Within r2SCAN, the B_i^{0} defect in Al2CuNi2Ti (Amm2) (supercell size: 24 atoms) is found to have a largest displacement of a host atom of 0.349 angstrom.
Within r2SCAN, a neutral O vacancy (site 1 of 4) in Mg2CuAs2O8 (P-1) (26-atom cell) is found to have a largest displacement of a host atom of 0.351 angstrom.